Ca2Zn2Si3 in Cmcm was studied in r²SCAN, where its states at the Fermi level equals 0.20 per eV per atom. intermetallic BaMgAu4Sn2 in R-3m was studied in r²SCAN, where its states at the Fermi level equals 0.32 per eV per atom. Within r²SCAN, Ti6CP2 in P-62m is found to have a states at the Fermi level of 0.42 per eV per atom. nickel gold carbide (Ni3AuC) in Pm-3m was studied in r²SCAN, where its states at the Fermi level equals 0.50 per eV per atom. Within r²SCAN, LaRh3GeB in Cmcm is found to have a states at the Fermi level of 0.28 per eV per atom. lanthanum yttrium magnesium sulfide (La3Y3MgS8) in R-3m was studied in r²SCAN, where its states at the Fermi level equals 0.27 per eV per atom. Within r²SCAN, V6FeRu5 in Immm is found to have a states at the Fermi level of 0.98 per eV per atom. Within r2SCAN+rVV10, hafnium vanadium selenide (HfV2Se6) in C2/m is found to have a states at the Fermi level of 0.27 per eV per atom. Within r2SCAN+rVV10, strontium bismuth antimonide (Sr2BiSb2) in Immm is found to have a states at the Fermi level of 0.42 per eV per atom. Rb3U3GeSe8 in R-3m was studied in r2SCAN+rVV10, where its states at the Fermi level equals 0.27 per eV per atom. intermetallic BaY2In2 in P4/mbm was studied in r²SCAN, where its states at the Fermi level equals 0.78 per eV per atom. Within r2SCAN+rVV10, RbPdPuTe3 in P21/m is found to have a states at the Fermi level of 0.40 per eV per atom. Cu3AsS4 in P-43m was studied in r²SCAN, where its states at the Fermi level equals 0.24 per eV per atom. intermetallic Sc3AgIn2 in P4/mmm was studied in r²SCAN, where its states at the Fermi level equals 0.57 per eV per atom. Within r2SCAN+U, Ag4FeF8 in C2/m is found to have a states at the Fermi level of 0.20 per eV per atom. intermetallic FeAl in P21/m was studied in r²SCAN, where its states at the Fermi level equals 0.53 per eV per atom. Within r²SCAN, intermetallic La2YPd4Sn3 in P-4m2 is found to have a states at the Fermi level of 0.73 per eV per atom. Within r2SCAN+rVV10, Y4BiAs2Se in P2/m is found to have a states at the Fermi level of 0.24 per eV per atom. Within r²SCAN, intermetallic Zr2Ni5Ir in Pbam is found to have a states at the Fermi level of 0.50 per eV per atom. Within r²SCAN, intermetallic TiTaMnRh in P4mm is found to have a states at the Fermi level of 0.77 per eV per atom. strontium aluminum silicide (Sr2Al3Si) in Pmm2 was studied in r²SCAN, where its states at the Fermi level equals 0.31 per eV per atom. Within r²SCAN, intermetallic Ca5Pd6Sn in Immm is found to have a states at the Fermi level of 0.37 per eV per atom. Zr6GaSn2 in P-62m was studied in r²SCAN, where its states at the Fermi level equals 0.69 per eV per atom. Within r2SCAN+rVV10, indium tin telluride (InSn5Te6) in C2/m is found to have a states at the Fermi level of 0.32 per eV per atom. YBi2O4Se in P4/mmm was studied in r²SCAN, where its states at the Fermi level equals 0.20 per eV per atom. Within r²SCAN, intermetallic MgIr2Ga in Fm-3m is found to have a states at the Fermi level of 0.23 per eV per atom. YTi5 in P-62m was studied in r²SCAN, where its states at the Fermi level equals 0.90 per eV per atom. intermetallic TaPd4Pt in C2/m was studied in r²SCAN, where its states at the Fermi level equals 0.71 per eV per atom. Hf3ZrN2 in C2/m was studied in r²SCAN, where its states at the Fermi level equals 0.73 per eV per atom. intermetallic Mg2Ga6Al in Amm2 was studied in r²SCAN, where its states at the Fermi level equals 0.32 per eV per atom. intermetallic TaNbMn2 in Fm-3m was studied in r²SCAN, where its states at the Fermi level equals 0.30 per eV per atom. intermetallic MgPdPtCu in Pmmm was studied in r²SCAN, where its states at the Fermi level equals 0.36 per eV per atom.